Computed values

monoclinic HfO2, N–vacancy defect pair (NO–VO), charge 0, spin 1/2, on the O site with 4 Hf at a mean 2.20 Å and the O site with 3 Hf at a mean 2.08 Å, about C1 symmetry, nucleus: Hf with 6 O at 2.03 to 2.23 Å, with the most spin by DD-PBE0 on HSE06 geometries (remark: hardly checked against measurements for such a metal; the orbital term is left out, and may be large; the isotropic part lacks core polarization) => A_iso(¹⁷⁷Hf) 177 MHz, b(¹⁷⁷Hf) in A∥ = a + 2b 13.7 MHz